Calculated properties

Task: estimate the r2SCAN result for a Se-on-Te substitution (site 2 of 5) in La4SbTe7 (P-4m2, no. 115) (substitution level 1/14) (remark: doubtful).
Answer: average DOS within approximately ±0.4 eV of the Fermi level 0.173 states/eV per atom

Task: estimate the r2SCAN-L result for the neutral Y vacancy (next to 3 Ge and 3 Se) in Y6Ge2Se3S (P-1, no. 2) (36-atom simulation cell).
Answer: average DOS within approximately ±0.4 eV of the Fermi level 0.259 states/eV per atom